Ti3CN2 (space group Immm) was studied in WC, where its density of states within about 0.2 eV of the Fermi energy equals 0.361 states/eV per atom. PdPtSi4 (space group R-3m) was studied in GGA-PBEsol, where its density of states within about 0.2 eV of the Fermi energy equals 0.464 states/eV per atom. Within vdW-DF-cx, a sheet of CoSBr (space group Pmmn) (1 layer) (remark: doubtful: differences from other cells or methods may come from unequal k-meshes, smearings or other settings) is found to have a density of states within about 0.2 eV of the Fermi energy of 0.357 states/eV per atom. the (001) Ta4N5 surface (space group I4/m) (6.4 Å film) was studied in r²SCAN, where its density of states within about 0.2 eV of the Fermi energy equals 0.301 states/eV per atom.